DFT results

Calculations on NbKN2 in P41212 (anion: N) with r²SCAN yield a hydrolysis energy (forming NH3) of -1.28 eV per H₂O.
With r²SCAN, we obtain for TiMgO2 in P63/mmc a mass per unit volume of 4.63 g/cm3, a ΔE vs. competing phases of 53 meV per atom and a cohesive energy of the solid of 5.85 eV/atom.